First-principles data

Sn$_{2}$Si$_{2}$CGe$_{3}$ (space group Cmm2), neutral C-site vacancy (next to 4 Sn), 32-atom simulation cell, with respect to the elemental phases; r2SCAN; defect formation enthalpy ΔH$_{f}$ -0.85 eV
SnGeSi$_{14}$ (space group R3m), neutral Si-site vacancy (site 7 of 14), 48-atom simulation cell, with respect to the elemental phases; LDA (remark: doubtful: it includes the strain energy of another functional's geometry); defect formation enthalpy ΔH$_{f}$ 3.73 eV